First-principles data

[r²SCAN] La12CuIn3 (space group P4/mmm): net moment = 0.03 μB/atom
[r²SCAN] CsNa(ClO3)2 (space group C2/c): volume = 19.0 Å³/atom
[r2SCAN shifted to the HSE06 gap] YbB4O7 (space group Pmn21): refractive index at 589 nm (along a) = 1.75, refractive index at 589 nm (along b) = 1.74, refractive index at 589 nm (along c) = 1.74
[r²SCAN] ordered Ba0.5Sr0.5Mg (space group Cm): nearest neighbours (Mg–Mg) = 3.08 Å, nearest neighbours (Ba–Mg) = 3.76 Å, nearest neighbours (Sr–Mg) = 3.77 Å
[r²SCAN] MnNi2Cu (space group P4/mmm): absorption of a small sphere in water (400 to 700 nm) = 14 μm²/μm³, absorption of a small sphere in water (700 to 1350 nm) = 4.8 μm²/μm³
[HSE06] Rb3SrNp2O9 (space group P-3m1): calculated least direct gap = 2.42 eV
[r²SCAN] Cu2Au5Zn (space group I4/mmm): plasma frequency = 7.46 eV, rms Fermi velocity = 10.9 ×10⁵ m/s, resistivity times mean free path = 9.97 ×10⁻¹⁶ Ω m², lowest plasma frequency = 7.44 eV, highest plasma frequency = 7.52 eV, resistivity times mean free path along best axis = 9.84 ×10⁻¹⁶ Ω m²
[r2SCAN+rVV10] CsAuI6 (space group P-1): calculated least direct gap with spin-orbit coupling = 1.02 eV